beta-GaSe (P63/mmc), +0.75% uniaxial strain along [1-100]
functional: r2SCAN+D3(BJ)
lowest zone-center optical phonon frequency (negative if imaginary): 17.61 cm^-1

hexagonal PdIn (P6₃/mmc, hexagonal), fixed AuIn cell
functional: DFT-PBEsol
lowest zone-center optical phonon frequency (negative if imaginary): 96.63 cm^-1

tetragonal Nb₄Ni₄SiGe₃ (I4mm, tetragonal)
functional: DFT-r2SCAN
remark: without LO-TO splitting
top zone-centre optical mode: 398 cm^-1

W2VSi2Ge (Cmmm)
functional: optPBE-vdW
electronic DOS in a window of about ±0.2 eV centered on the Fermi energy: 0.721 states/eV per atom

orthorhombic Li₃RhO₄ (Cmmm, orthorhombic), +2% equibiaxial strain in (010), other strain components zero
functional: DFT (LDA)
maximum atom-resolved spin moment: 0.919 μ_B

TiTaAgAl (Pmmm)
functional: HISS
calculated VBM–CBM gap: 0.00 eV

rhombohedral Zn₅Se₄Te (R3m, rhombohedral)
functional: DFT-r2SCAN
average electron effective mass: 0.12 mₑ

orthorhombic LaGdLu₂Co₄Si₄ (Imm2, orthorhombic)
functional: DFT-HSE06
remark: doubtful: it relaxed to a cell whose proportions differ from the given one's by over 8%
volume per atom: 17.9 Å³/atom

trigonal B₃As₂Sb (P3m1, trigonal)
functional: PET-OMat-S (machine-learned potential)
average κL at room temperature: 281.2 W/m·K
phonon thermal conductivity κph in the plane normal to c at room temperature: 337.7 W/m·K
phonon thermal conductivity along the c-axis at room temperature: 168.0 W/m·K
κl,avg (300 K, no isotope scattering): 330.0 W/m·K

orthorhombic PbLaLiSeTe₂ (Cmcm, orthorhombic)
functional: MACE-MPA-0 (machine-learned potential)
formation energy: -1.10 eV/atom

trigonal RbPtO₆I (P312, trigonal), (112̄0) plane strained biaxially by +0.8%
functional: N12-SX
calculated lowest direct band-gap energy E_dir: 3.933 eV

tetragonal Y₂IrAuC (P4/mmm, tetragonal)
functional: DFT-r2SCAN
lattice constant a: 5.009 Å
length of lattice vector c: 3.833 Å
crystal density: 9.996 g cm⁻³
average nearest-neighbor distance ⟨dNN⟩: 2.399 Å